First-principles data

beta-GaN was studied in HSE06, where its computed band gap equals 3.01 eV. In experiments on it, the band gap is 3.27 eV (sphalerite).
Sc₂Se₃ (C2/m) was studied in GAM, where its incompressibility equals 48 GPa.
Within r²SCAN, Ru4PtNi (Cmmm) (remark: without LO-TO splitting) is found to have a maximum zone-center phonon frequency (no LO-TO splitting) of 254 cm^-1.
Within r²SCAN, monoclinic BaCO₃ (remark: doubtful) is found to have a c of 6.880 Å.
4H-Ge (-2.4% uniaxial deformation along [112̄0]) was studied in Tersoff (force field) (remark: without LO-TO splitting), where its maximum zone-center phonon frequency (no LO-TO splitting) equals 344 cm^-1. Experiment gives unstrained Ge (diamond, Fd-3m) a highest zone-centre phonon of 300.7 cm⁻¹ (single crystal, 298 K, Raman scattering).
YPd₂P₂ (P4/mmm) was studied in GGA-PBEsol, where its density of electronic states g(E) within roughly 0.2 eV on either side of the Fermi level equals 0.426 states/eV per atom, its polycrystalline shear modulus in the Voigt-Reuss-Hill approximation equals 41.62 GPa, its Hill-averaged Young's modulus equals 113.7 GPa, its c11 equals 214.1 GPa, its c12 equals 95.55 GPa and its c13 equals 101.6 GPa.
SnPo (F-43m) was studied in OFR2, where its computed band gap equals 0.00 eV.
Within HSE06, MgY₃N (Pm3̄m) is found to have a computed band gap of 0.00 eV.
TiTaCo2Ge2 (P4mm) (on the lattice of TiTaV2Ge2) was studied in GGA-PBEsol, where its density of electronic states g(E) within roughly 0.2 eV on either side of the Fermi level equals 0.832 states/eV per atom, its degree of spin polarisation around EF equals -18.71 % and its maximum local spin moment equals 0.187 μ_B.
Rb₂KCu₃Cl₆ (C2/m) was studied in r²SCAN, where its mean interatomic distance between potassium and its 6 nearest neighbouring atoms equals 3.141 Å and its mean interatomic distance between rubidium and its 6 nearest neighbouring atoms equals 3.295 Å.
Within vdW-DF3-opt2, InGa₂P₂As (I4̄m2) is found to have a computed direct gap Eg,dir of 0.570 eV.
Within DSH, Bi2Ge2O7 (C2/m) (at 12 GPa) is found to have a computed band gap of 4.16 eV.